Computed values

| crystal | symmetry | system | method | result |
|---|---|---|---|---|
| AlB4N5 | I-4m2 | uniaxial [110] strain of +1% | HSE06 | calculated VBM–CBM gap 4.60 eV |
| MgNi2Ga | P63/mmc | - | LDA | DOS within ~0.2 eV of E_F 0.518 states/eV per atom |
| β-barium hexafluorozirconate | - | - | GW (G₀W₀@HSE06) | calculated smallest valence-to-conduction band gap at the same k-point 11.24 eV |
| W4V2CN | P-3m1 | - | r2SCAN | V/N 13.0 Å^3/atom |